Ba2NiWO6 (Fm-3m) / PBE0 (remark: in its own antiferromagnetic order) / total magnetic moment per atom 0.00 μ_B/atom